Relaxed structures from a DFT study of these cases:
- bulk wurtzite Al0.75Y0.25N; ordered alloy with zigzag chains of the rarer cation, stress-free
- bulk AlB2-type ZrB2; stress-free
- a shorted capacitor of wurtzite Al0.75Y0.25N (0001) between Zr-ended ZrB2(0001) electrodes; 8 cation planes thick, ordered alloy with zigzag chains of the rarer cation, AlB2-type ZrB2 strained to fit the film, abrupt single-domain model

They can include metastable forms, forms that only their symmetry keeps from distorting, and reference structures, such as a clean host or a free molecule. Many lattices were held, and may come from another functional. Learned potentials proposed many of the starting structures, and made any amorphous part.

A periodic stack of film and electrode (24 Al, 24 B, 32 N, 8 Y and 16 Zr atoms), relaxed in r2SCAN+rVV10 with its third lattice vector free:
104
Lattice="6.4984 0 0 -3.4412 5.7344 0 0.1354 -1.8623 33.3472" pbc="T T T"
Y 2.953 5.668 0.079
N 3.492 -0.085 1.692
N 1.571 3.12 1.69
N -1.705 2.875 1.797
N -0.012 -0.008 2.345
Al -0.064 3.859 2.372
Al 4.866 0.983 2.504
Al 3.159 3.83 2.504
Y 1.864 1.118 2.653
N 4.522 1.043 4.319
N 3.049 3.497 4.319
N -0.171 3.795 4.342
N 1.624 0.973 4.888
Al -1.817 2.808 5.007
Al 3.198 -0.064 5.118
Y 6.259 -0.145 5.081
Al 1.449 2.849 5.118
N 3.478 -0.147 6.928
N -1.737 2.857 6.942
N 1.508 3.136 6.928
N -0.1 -0.061 7.368
Al -0.106 3.834 7.616
Al 4.832 0.955 7.672
Y 1.754 1.05 7.655
Al 3.117 3.813 7.672
N 4.562 1.057 9.494
N 3.079 3.528 9.495
N -0.173 3.796 9.541
N 1.634 0.98 9.926
Y -0.211 -0.126 10.231
Al -1.803 2.818 10.179
Al 1.477 2.833 10.25
Al 3.196 -0.03 10.25
N 3.438 -0.129 12.082
N -1.738 2.857 12.108
N 1.504 3.094 12.082
N -0.109 -0.066 12.481
Al -0.111 3.832 12.734
Al 4.83 0.949 12.815
Al 3.11 3.814 12.815
Y 1.717 1.03 12.89
N 4.57 1.055 14.637
N 3.08 3.536 14.638
N -0.159 3.804 14.676
N 1.569 0.941 15.217
Al -1.79 2.826 15.317
Al 3.209 -0.039 15.377
Al 1.475 2.848 15.379
Y 6.153 -0.207 15.617
N 3.641 -0.062 17.178
N 1.657 3.237 17.182
N -1.626 2.924 17.251
Y 1.835 1.097 17.795
N -0.03 -0.019 17.907
Al 0.02 3.911 17.93
Al 4.908 1.071 18.107
Al 3.251 3.826 18.108
Zr 0.037 0.022 20.408
Zr -1.677 2.891 20.519
Zr 3.316 0.017 20.581
Zr 1.577 2.916 20.581
B 1.687 -0.928 22.186
B 4.959 -0.926 22.192
B 1.642 0.986 22.184
B 4.907 0.992 22.196
B -0.024 1.924 22.185
B 3.23 1.937 22.203
B -0.077 3.852 22.203
B 3.185 3.862 22.195
Zr 0.05 0.028 23.951
Zr 3.298 0.027 23.951
Zr -1.671 2.896 23.954
Zr 1.577 2.894 23.952
B 1.698 -0.933 25.693
B 4.946 -0.934 25.693
B 1.648 0.988 25.683
B 4.897 0.989 25.683
B -0.023 1.933 25.692
B 3.227 1.932 25.695
B -0.073 3.857 25.687
B 3.177 3.857 25.685
Zr 0.048 0.028 27.444
Zr 3.296 0.027 27.435
Zr -1.672 2.895 27.446
Zr 1.576 2.895 27.443
B 1.692 -0.934 29.182
B 4.943 -0.936 29.167
B 1.648 0.989 29.152
B 4.897 0.991 29.16
B -0.026 1.933 29.173
B 3.221 1.934 29.167
B -0.074 3.86 29.153
B 3.177 3.859 29.151
Zr 0.029 0.023 30.841
Zr -1.69 2.884 30.843
Zr 1.562 2.888 30.824
Zr 3.291 0.029 30.85
N 4.843 -0.798 32.473
N 3.291 1.786 32.468
N 1.829 -0.848 32.626
N -0.009 1.949 32.582
Al 1.675 1.006 33.178
Al 4.891 0.99 33.218
Al -0.049 3.879 33.181
